compound  system  functional  remark  spin-spin contribution to the zero-field splitting D [MHz]  magnitude of the spin-spin contribution to the fine-structure parameter E [MHz]
4H-SiC  point defect V(Si), polytype: 4H, defect charge: -1, total spin: 3/2, Si site: hexagonal, approx. defect point group: C3v  r2SCAN on HSE06 geometries  such values missed their lab check; not corrected for spin contamination; values under 150 MHz may be the supercell's  20  0.00